Simulation summary

Crystal, Space group, Theory, Result
BaSrPb2O6, "P4/mmm, no. 123", DFT-LDA, calculated density 8.229 g/cm³; mean nearest-neighbour (NN) spacing 2.267 Å; lattice parameter a 4.203 Å; lattice constant c 8.401 Å; average distance from the Pb site to its 6 nearest neighbors 2.101 Å
Li2GeTeO6, R3, DFT (PBE), static k value 16.3
Cs4GaTaCl12, "R-3m, no. 166", DFT (PBE), calculated electronic band gap 1.26 eV
MnFePdNi, Pmmm, SevenNet-l3i5 (machine-learned potential), bulk modulus B0 118 GPa